Calculated properties

- Mg4Sc4CoNi (Cmmm): PBEsol energy of mixing from Mg2Sc2Co and Mg2Sc2Ni in the I4/mmm structure 2.950 meV/atom, Poisson's ratio (Hill average) 0.276, longitudinal speed of sound in a polycrystal 5.494 km/s, transverse speed of sound in a polycrystal 3.058 km/s, elastic Debye temperature 376.1 K